DFT results

Au₃Ag₂Sn (R32) was studied in PET-OMat-S (machine-learned potential) (remark: without LO-TO splitting), where its top zone-centre optical mode equals 139 cm-1.
W₂Co₃Al (Cmmm) (-3.6% biaxial strain in the (001) plane, other dimensions held) was studied in PBEsol (remark: without LO-TO splitting), where its top zone-centre optical mode equals 494 cm-1.
Cu₃S₂Se (R3m) was studied in SevenNet-0 (machine-learned potential) (remark: without LO-TO splitting), where its top zone-centre optical mode equals 305 cm-1.
Within LDA+SOC, PtIn2 (Fm-3m) (remark: without LO-TO splitting) is found to have a top zone-centre optical mode of 146 cm-1.
InGa₂P₂As (I4̄m2) was studied in PET-OMat-S (machine-learned potential) (remark: without LO-TO splitting), where its top zone-centre optical mode equals 335 cm-1.
Within PBEsol, NbS (niobium monosulfide) (P6̄m2) (+2% biaxial strain in the (10-10) plane, other dimensions held) (remark: without LO-TO splitting) is found to have a top zone-centre optical mode of 341 cm-1.
Within SevenNet-l3i5 (machine-learned potential), PtAg₅ (Cmmm) (remark: without LO-TO splitting) is found to have a top zone-centre optical mode of 160 cm-1.
CaY₂Zn₂Au (I4mm) was studied in PBEsol (remark: without LO-TO splitting), where its top zone-centre optical mode equals 199 cm-1.
Rb2Ag2SeTe (P-6m2) (-3% biaxial strain in the (10-10) plane) was studied in PBEsol (remark: without LO-TO splitting), where its top zone-centre optical mode equals 177 cm-1.
Within PBEsol, Pb₂Ge₂PAs₃ (C2) (remark: without LO-TO splitting) is found to have a top zone-centre optical mode of 358 cm-1.
Within r2SCAN, Al2PAs (P3m1) (at 2 GPa) (remark: without LO-TO splitting) is found to have a top zone-centre optical mode of 431 cm-1.
In₅GaAl₂O₁₂ (P1) (+3% biaxial strain in the (100) plane) was studied in PBEsol (remark: without LO-TO splitting), where its top zone-centre optical mode equals 686 cm-1.
Y₂NiGa (P4/mmm) was studied in MACE-MPA-0 (machine-learned potential) (remark: without LO-TO splitting), where its top zone-centre optical mode equals 149 cm-1.
Within r2SCAN, CsInBr₂ (R3̄m) (remark: without LO-TO splitting) is found to have a top zone-centre optical mode of 87 cm-1.
Within SOGGA, Cs₃NaTe (Pm3̄m) (remark: without LO-TO splitting) is found to have a top zone-centre optical mode of 89 cm-1.
CaPd₂Zn₂ (I4/mmm) was studied in r2SCAN (remark: without LO-TO splitting), where its top zone-centre optical mode equals 192 cm-1.